DFT results

formula; space group; experimental value; functional; result
weberite-type Ag2MgInF7; -; -; r²SCAN; "energy above the convex hull 9 meV/atom; cohesive energy per atom 3.95 eV/atom; volumetric mass density 5.26 g/cm³"
Cs4CaMg3F12; R-3m; -; r²SCAN; "energy above the convex hull 0.0 meV/atom; cohesive energy per atom 4.60 eV/atom; volumetric mass density 4.32 g/cm³"
AlSiAsS; P3m1; -; r2SCAN+rVV10; "energy above the convex hull 102 meV/atom; cohesive energy per atom 4.24 eV/atom; volumetric mass density 2.97 g/cm³"
P2Te2O9; Cc; formation enthalpy -2264.4 kJ/mol (298 K); r²SCAN; "energy above the convex hull 0.0 meV/atom; cohesive energy per atom 4.59 eV/atom; volumetric mass density 4.46 g/cm³; formation energy with SOC -1.742 eV/atom"